Calculated properties

1. (ClO$_2$F)(ClOF$_3$) (Pnma, No. 62): diffusion Monte Carlo on cohesion (with LDA's fixed nodes, against r²SCAN+rVV10) correction by diffusion Monte Carlo to the cohesive energy -0.26 eV per atom